First-principles data

Formula & Space group & Method & Remark & Bulk modulus [GPa] \\
\hline
ordered LaCd$_{0.5}$Zn$_{0.5}$SbO & P$\bar{4}$m2, tetragonal & MACE-MPA-0 (machine-learned potential) & - & 65 \\
Mg3TiRh4 & P4/mmm & PET-OMAD-S (machine-learned potential) & - & 141 \\
La4PSe3 & I4/mmm & PET-MAD-S 1.6 (machine-learned potential) & - & 70 \\
Fe$_{3}$Ni$_{4}$Si & I4/mmm, tetragonal & r2SCAN & - & 173 \\
Hf5Se4 & I4/m & SevenNet-0 (machine-learned potential) & - & 76 \\
TiCo7 & P-6m2 & r2SCAN & doubtful & 206 \\
Hf$_{3}$Sn & Pm$\bar{3}$n, cubic & PBEsol & - & 118 \\
AuCdAlTe$_{3}$ & Cm, monoclinic & PBEsol & - & 50 \\
CdPbTeO$_{6}$ & P312, trigonal & PET-OMat-S (machine-learned potential) & - & 94 \\
Co$_{2}$CuAl$_{4}$ & R$\bar{3}$m, rhombohedral & MACE-MPA-0 (machine-learned potential) & - & 142 \\
PtCuZn$_{4}$ & C2/m, monoclinic & r2SCAN & - & 138 \\
Al$_{4}$B$_{3}$As$_{7}$ & Imm2, orthorhombic & PET-OMat-S (machine-learned potential) & - & 86 \\